At the PBEsol level, calcium cobalt nickel oxide (Ca$_2$CoNiO$_2$) (I-42m) shows a computed bandgap of 0.00 eV.
At the LAK level, a (010)-oriented Ca$_2$PF surface (Pmmn) (8.5 Å thick) shows a computed bandgap of 0.38 eV.